Simulation summary

Compound, System, Theory, Remark, Result
solid C2H8GeO (SMILES CO[CH2][GeH3]), "molecular crystal, space group Pna21, 8 formula units per primitive cell, hypothetical packing copied from the Si analogue", PBE0-D4//rev-vdW-DF2, the same calculation in rev-vdW-DF2 missed its lab check on differences between like compounds, static sublimation energy without vibrational contributions 46.0 kJ/mol; heat of sublimation at 298 K (approximated as static energy − 2RT) 41.0 kJ/mol; static sublimation energy (D4 dispersion term only) 44.8 kJ/mol
solid Ga(C7H13N2)(Me)2 (C7H13N2 has SMILES CN=C(C)C=C(C)[N-]C), "molecular crystal, space group Pmmn, 2 formula units per primitive cell, hypothetical packing copied from the Al analogue", r2SCAN-D4//rev-vdW-DF2, the same calculation in rev-vdW-DF2 missed its lab check on differences between like compounds, static sublimation energy without vibrational contributions 98.0 kJ/mol; latent heat of sublimation at 298 K 92.8 kJ/mol; static sublimation energy (D4 dispersion term only) 56.9 kJ/mol